Computed values

Calculations on a (110)-oriented Na$_{4}$H$_{3}$F surface (space group #123) (t$_{film}$ = 4.8 Å) with GGA-PBE yield a surface energy of 0.21 J/m².